{"compound": "Al2InGaPSb3", "space_group": "Amm2, #38", "method": "PBEsol", "formation energy per atom [eV atom⁻¹]": -0.10}
{"compound": "AlB2N3", "space_group": "Cm, #8", "system": "uniaxial [100] strain of -3%", "method": "r²SCAN+rVV10", "remark": "without LO-TO splitting", "top zone-centre optical mode [cm^-1]": 1323}
{"compound": "CdZn5S4Te2", "space_group": "Cm, #8", "method": "HSE06", "remark": "without LO-TO splitting", "top zone-centre optical mode [cm^-1]": 313}
{"compound": "Cd2MgZn3Te6", "space_group": "P1, #1", "method": "r2SCAN", "bulk modulus B0 [GPa]": 44}
{"compound": "Nb4Si3GeSe4", "space_group": "I-42m", "method": "optPBE-vdW", "density of states within about 0.4 eV of the Fermi energy [states/eV per atom]": 0.457}
{"compound": "LaFClI", "space_group": "R3m", "system": "+1.5% biaxial strain in the (0001) plane", "method": "PBEsol+D3", "volume [A^3/atom]": 26.4}
{"compound": "ZrTa2B", "space_group": "C2/m", "method": "AM05", "calculated band gap [eV]": 0.00}
{"compound": "Ta2WAl9", "space_group": "Fmmm, #69", "method": "optB88-vdW", "calculated band gap [eV]": 0.00}